With r2SCAN+rVV10, against HSE06's band edges, we obtain for P incorporated on the S sublattice in Cd2ZnS3 (#9) a defect's acceptor level, above the valence-band top of 1.00 eV and a defect's deepest level, from the nearer band edge of 1.00 eV.
Calculations on Cu vacancy in stannite Cu2CdSiTe4 (I-42m) with a hydrogen-like model (on r2SCAN's band mass) (remark: a hydrogen-like estimate) yield a defect's acceptor level, above the valence-band top of 0.05 eV and a defect's deepest level, from the nearer band edge of 0.05 eV.